Calculated properties

compound	symmetry	system	theory	remark	surface energy γ [J/m²]
orthorhombic Pr₃Sn₅	#63	(111)-oriented surface	r²SCAN	-	0.6
Mn8Ge	Fmmm	(010) surface	r²SCAN	-	1.5
orthorhombic MnFeGa	#62	(001)-oriented surface	r²SCAN	-	1.7
Pt8Zn	I4/mmm	(211) surface	r²SCAN	-	1.9
CaIrIn4	Pmma	(111) surface	r²SCAN	-	0.9
cubic Mg₃NiO₄	#221	(100)-oriented surface	r²SCAN	-	1.1
K5Bi2Sb2	C2/m	(001) surface	r²SCAN	-	0.2
tetragonal scheelite BiVO4	I41/a	(001) surface	r²SCAN+rVV10	-	0.6
monoclinic AgMgInSe₃	#8	(512̄)-oriented surface	r²SCAN+rVV10	-	0.5
monoclinic AgCd₃Cl₈	#12	(101̄)-oriented surface	r²SCAN+rVV10	-	0.2
orthorhombic TcFe₆Si	#65	(011)-oriented surface	r²SCAN	-	2.4
rhombohedral InTeS₂	#166	(011̄5)-oriented surface	r²SCAN+rVV10	-	0.2
tetragonal SmNi₂Ge₂	#139	(103)-oriented surface, no spin	r²SCAN	-	1.2
trigonal La₃BiTe₂	#164	(011̄3)-oriented surface	r²SCAN	-	0.6
alpha-BaCr₂O₇	-	(111̄)-oriented surface, no spin	r²SCAN+U	-	0.3
orthorhombic Y₂Ni₂Al	#71	(112)-oriented surface, no spin	r²SCAN	-	1.3
PrB3O6	C2/c	(10-1) surface	r²SCAN+rVV10	-	0.7
rhombohedral RbBiTe₂	#166	(101̄7)-oriented surface	r²SCAN+rVV10	-	0.3
AgCr2Se4	Fd-3m	(311) surface	r²SCAN	-	0.6
monoclinic Y₆RhS₅	#12	(101̄)-oriented surface	r²SCAN	-	0.8
tetragonal CaCd₂ZnSe₄	#82	(102)-oriented surface	r²SCAN+rVV10	-	0.5
hexagonal BaZn₃Al₂	#191	(101̄0)-oriented surface	r²SCAN+rVV10	-	0.9
tetragonal Y₃U₂Ru₄	#139	(001)-oriented surface	r²SCAN	-	1.3
hexagonal SmAg₂Zn₃	#191	(101̄0)-oriented surface	r²SCAN	-	1.1
rhombohedral Na₉ScMo₆O₂₄	#148	(112̄0)-oriented surface	r²SCAN	-	0.4
CaAl2Si2-type BaCd2As2	P-3m1	(20-21) surface	r²SCAN	-	0.5
TiP-type ZrAs	P63/mmc	(10-10) surface	r²SCAN	-	1.2
Rb2IrN2	P-3m1	(21-30) surface	r²SCAN	-	0.2
orthorhombic Sc₃CuO	#63	(110)-oriented surface	r²SCAN	-	1.5
rhombohedral CaIn₁₀O₁₆	#160	(101̄1)-oriented surface	r²SCAN	may be polar	1.1
cubic ordered Ga₀.₂₅Al₀.₇₅P	#215	(210)-oriented surface	r²SCAN	-	1.4
hexagonal Ta₅N₆	#193	(101̄2)-oriented surface	r²SCAN	-	2.1